Calculated properties

[HSE06] wurtzite ZnO in P63mc, Co on Zn's site, charge 0, spin 3/2, about C3v symmetry, nucleus: Zn with 4 O at 1.97 to 1.98 Å, 3.21 Å from the atom with the most spin, mean of 3 alike: quadrupole coupling constant of ⁶⁷Zn = 2.06 MHz, asymmetry parameter of the electric-field-gradient (EFG) tensor = 0.10, Voronoi spin population of the atom = 0.002 electrons, integrated d spin density inside the atomic PAW sphere = 0.001 electrons